Simulation summary

amorphous InGaZnO4 with a low mass density of 4.75 g cm⁻³, O atom (bonded to 1 In, 1 Ga and 1 Zn at 1.88 to 2.07 Å), defect-free, quenched sample 8; r2SCAN with semicore states (remark: such values missed their lab check; a learned potential made the glass); quadrupole coupling C_Q of ¹⁷O: 5.37 MHz